Cl on O's site in amorphous InGaZnO4 (cooled at 270 K/ps) (at an O site originally bonded to Ga at 1.82 Å, In at 2.14 Å, In at 2.32 Å) was studied in HISS (remark: a learned potential made the glass; not checked against measurements; one site in one model; includes a lasting rearrangement of the glass), where its incorporation energy of ½Cl<sub>2</sub> into the O vacancy (initial charge 0, final charge +1, Fermi energy at the CBM, negative if exothermic) equals -1.83 eV and its incorporation energy of ½Cl<sub>2</sub> into the O vacancy (initial charge +2, final charge +1, Fermi energy at the CBM, negative if exothermic) equals -2.36 eV.
Within DD-PBE0, a substitutional nitrogen impurity (N_O) in an amorphous oxide of In and Ga in the atomic ratio 3:1 (on a fourfold-coordinated O site with In neighbors at 2.15, 2.16, 2.17 and 2.21 Å in the defect-free host) (remark: a learned potential made the glass; not checked against measurements, and a related check on crystals missed; one site in one model) is found to have an incorporation energy of ½N<sub>2</sub> into the O vacancy (initial charge 0, final charge -1, Fermi energy at the CBM, negative if exothermic) of -0.48 eV and an incorporation energy of ½N<sub>2</sub> into the O vacancy (initial charge +2, final charge -1, Fermi energy at the CBM, negative if exothermic) of -1.08 eV.
Within ωB97M-V//ωB97X-D3(BJ), formation of the F⁺ fragment ion from gaseous ZrF(OH)⁺ by neutral loss of Zr(OH) (remark: not checked against measurements) is found to have a dissociation energy at 0 K of 17.42 eV.
Within rev-vdW-DF2//r2SCAN+rVV10, the hydrogen-terminated (100) surface of Si<sub>0.5</sub>Ge<sub>0.5</sub> in the 2×1 reconstruction, each dimer atom singly capped, following adsorption of 6.5 oxygen atoms per square nanometer (1.23 nm² surface cell) (remark: a rebuilt layer, which a real surface needn't reach; one random arrangement of the alloy; r2SCAN+rVV10 missed its lab check on level shifts) is found to have a vacuum-level shift ΔE<sub>vac</sub> from the unmodified surface, with the slab-interior potential as reference of 0.24 eV.
Pca2₁ HfO<sub>2</sub> with 6.25% Ti on the cation sites ((111) film, +2% biaxial strain, Hf<sub>30</sub>Ti<sub>2</sub>O<sub>64</sub> SQS cell, homogeneous polarization switching via Pbcm with O crossing the cation planes) was studied in r2SCAN+rVV10, where its V‡ per cation site equals 33.00 Å³ and its calculated electronic band gap (at the transition state) equals 3.39 eV.
the reaction Ir(cod)Cp(g) + 35/4 CH3OH(g) → Ir(s) + 35/4 CO(g) + 13 CH4(g) (cod: 1,5-cyclooctadiene) was studied in r2SCAN+rVV10//rev-vdW-DF2 (remark: this method missed its lab check, putting depositions too far uphill), where its reaction energy without zero-point or thermal corrections equals -0.37 eV, its free energy change of the reaction at 200 °C, 1 bar of each gas equals -9.91 eV, its free energy change of the reaction at 300 °C, 1 bar of each gas equals -11.61 eV and its free energy change of the reaction at 400 °C, 1 bar of each gas equals -13.30 eV.
Within HSE06 on r2SCAN+rVV10 geometries, an isolated slab with 6 metal-atom layers built from bulk P42/nmc ZrO<sub>2</sub> in the (001) orientation (hkl in the 3.6 × 3.6 × 5.2 Å cell setting, 3 H<sub>2</sub>O/26 Å² adsorbed on each face) (remark: not checked against measurements; the film left that phase as it relaxed, and what it became depends on the search; some molecules are loosely bound and turn easily; sensitive to the arrangement of H) is found to have an absolute vacuum-level difference between the two surfaces of 0.19 eV.
Within r2SCAN + Boltzmann transport with a constant mean free path, tetragonal Cd1 Ti2 [I4/mmm] (geometry optimized at the r²SCAN level) (remark: this method missed its lab check) is found to have a Hall carrier density at 295 K from the absolute value of the average Hall coefficient of 2.04 ×10²² cm⁻³ and a ratio of Hall mobility to mean free path (in nm) at 295 K of 1.58 cm² V⁻¹ s⁻¹.
the reaction CoCp(CO)2* → Co(cyclo[CCHCHCHCH])(CO)2* + H* on Co(0001) was studied in RPBE//rev-vdW-DF2 (remark: a lower path, on which other bonds change too, may exist), where its intrinsic activation energy of the surface step, from the adsorbed reactant equals 1.12 eV and its E<sub>TS</sub> − E(gas-phase reactant) equals 0.65 eV.
Within RPBE//rev-vdW-DF2, the elementary step CH<sub>3</sub>NCH<sub>2</sub>* + O* → CH<sub>3</sub>NCH* + OH* on Mo(321) is found to have a reaction barrier referenced to the separately adsorbed reactants of 1.62 eV.
Within rev-vdW-DF2, the reaction N2* → 2 N* on Mo/N-terminated β-Mo2N(001) (remark: this method missed its lab check; the barrier may be too low, as DFT didn't follow the whole path) is found to have an intrinsic activation energy of the surface step, from the adsorbed reactant of 1.47 eV and an E<sub>TS</sub> − E(gas-phase reactant) of 0.02 eV.
Within ωB97X-D3(BJ), gaseous Rh(N2)⁺ (triplet, cation of: (dinitrogen)rhodium) is found to have a ZPE of 0.198 eV.
Mg and Hf co-doped wurtzite GaN (16.7% and 16.7% of cation sites, respectively) ((0001) film, +2% biaxial strain, one Ga<sub>32</sub>Mg<sub>8</sub>Hf<sub>8</sub>N<sub>48</sub> SQS) was studied in DFT (LDA) (remark: not checked against measurements), where its lattice constant a equals 3.317 angstrom and its c-axis lattice parameter equals 5.069 angstrom.
Within r2SCAN+rVV10, wurtzite GaN with Sc on 16.7% of the cation sites, with the dopants filling adjacent basal planes in turn (stress-free, Ga40Sc8N48 cell, single domain) is found to have an e33^clamped-ion of -0.92 C/m², an ionic contribution to the piezoelectric coefficient e33 of 1.78 C/m² and a clamped-ion C33 of 412 GPa.
Within PBEsol ΔSCF on r2SCAN+rVV10 geometries, a Hf atom (in C9H17HfN2; bonded to 2 N and 5 C, and to 2 O of the surface) of the adsorbed product of the step O-H* + HfCp(NMe2)3 → O-Hf(C5H5)(NMe2)2* + HNMe2 on hydroxylated m-HfO<sub>2</sub>(-111) slab with 2.3 singly coordinated and 2.3 bridge-bonded OH groups per nm² of surface (coverage = 0.76/nm2) (remark: its lab check passed, but had no case like this; its calibration, in a metal, may not carry over; the product may have lower forms; less sure for a transition metal in a compound) is found to have a Hf 4f7/2 core-electron binding energy (CEBE) from the adsorbate-free substrate's vacuum level on a scale anchored to one measured line of 20.75 eV.
Within ωB97M-V/SMD//B3LYP-D4 with 12 explicit outer waters, the reaction [WO<sub>2</sub>(OH)<sub>2</sub>(H<sub>2</sub>O)<sub>2</sub>] + C<sub>2</sub>H<sub>2</sub>O<sub>4</sub> ⇌ [WO(C<sub>2</sub>O<sub>4</sub>)(OH)<sub>2</sub>(H<sub>2</sub>O)] + 2 H<sub>2</sub>O in aqueous solution (ligand, in any protonation state: oxalate) (remark: not checked against measurements, and ωB97M-V/SMD's mean absolute error on binding constants is 1.8 log units; a species often fell apart among outer waters) is found to have a base-10 logarithm of the equilibrium constant at 25 °C of 3.8 and a Δ<sub>r</sub>G° at 25 °C of -21.7 kJ mol⁻¹.
anion dissociation (NbBr<sub>5</sub>⁻ → NbBr<sub>4</sub> + Br⁻, gas phase) was studied in ωB97M-V//ωB97X-D3(BJ) (remark: not checked against measurements; far from the other functionals), where its dissociation energy at 0 K equals 2.27 eV.
dissociation of adsorbed SiFI3 into adsorbed SiI3 and an adsorbed F atom on Ni-terminated δ-Ni2Si(100) (axes b < a < c) was studied in RPBE//rev-vdW-DF2 (remark: not checked against measurements), where its energy of reaction with all species adsorbed separately equals -0.64 eV.
Within ωB97M-V//ωB97X-D3(BJ), gaseous AuMe (name: methylgold) is found to have an Au 6s character of the vertically ionized orbital of 45 %, a C 2p character of the vertically ionized orbital of 30 %, an Au 5d character of the vertically ionized orbital of 22 % and an rms radius of the hole orbital for vertical ionization of 1.6 angstrom.
Atomic site-swapping disorder in tetragonal Al4 Ca1 [I4/mmm] (S<sub>LRO</sub> = 0.00, versus 1 for the ordered crystal and 0 for random site occupancy) was studied in DFT-PBEsol (remark: the lattice partly rebuilt itself on relaxing; a cell changed shape, which a film might not allow), where its atomic RMSD from ideal lattice sites equals 1.52 angstrom and its largest principal strain against the perfect crystal at equal volume (in any cell, uncertain by up to 2 points) equals 29.9 %.
Within RPBE//r2SCAN+rVV10, the removal of one surface atom as Ti(g) on rearranged form of bare C54-TiSi2(001), after adsorbing 3.8 H per nm² (1.57 nm² surface cell) (remark: not checked against measurements; an upper bound) is found to have a lowest removal energy found among the sites, with any ligands supplied by the surface of 6.10 eV.
Within r2SCAN on HSE06 geometries, a substitutional W impurity at the Ga site in monoclinic gallium oxide (charge +2, spin 1/2, on the Ga site with 6 O at a mean 2.00 Å, about Cs symmetry, nucleus: Ga with 4 O at 1.82 to 1.91 Å, 3.51 Å from the atom with the most spin, mean of 2 alike) is found to have a ⁶⁹Ga nuclear quadrupole coupling eQV_zz/h of 24.6 MHz and an integrated spin magnetization in the atom's Voronoi volume of 0.001 electrons.
Within optB88-vdW//r2SCAN+rVV10, the reaction [C11H19O2]* + Hf(NMe2)4 → NMe2* + [C11H19O2]Hf(NMe2)3 (Hf(NMe2)4 = tetrakis(dimethylamido)hafnium) at a full inhibitor layer of 2,2,6,6-tetramethyl-3,5-heptanedione (enol) (bound by Hthd + NH2* → C11H19O2* + NH3; 1.7 per nm²), less one molecule per cell, on amorphous Si3N4 with 4.3 NH2 and 4.3 NH per nm² (1.16 nm² cell) (remark: not checked against measurements; from a constrained structure, not a true saddle; its edge-sharing tetrahedra may be unusually reactive; one patch of a glass that a learned potential made; other bonds change too; the reference layer relaxed to a lower form; the slab has a lower form) is found to have a transition-state energy relative to the separated reactants of 3.68 eV and an energy barrier with respect to the adsorbed state of 5.05 eV.
Within DFT-HSE06, a Ga vacancy near the interface of Al2O3 on GaN(0001) (6.1 Å into the GaN from interface 1, the Ga face, (0001), of GaN against Al2O3, at a site bonded to 4 N) (remark: one site in one model; not converged with the cell's size; this method missed its lab check) is found to have a thermodynamic charge transition level ε(-2/-3) referenced to the GaN valence band maximum of 2.03 eV, a conduction band minimum of GaN minus the (-2/-3) charge transition level of 1.18 eV, an E(-2/-3) − E<sub>V</sub>, with E<sub>V</sub> of amorphous Al<sub>2</sub>O<sub>3</sub> of 2.40 eV and a depth of the (-2/-3) defect level below the conduction band edge of amorphous Al<sub>2</sub>O<sub>3</sub> of 3.03 eV.